At the r2SCAN+rVV10 level, the orthorhombic Fr₄RaSr₂CaBi₄ (210) surface (space group Pmn2₁) shows a specific surface energy of 0.4 J m-2.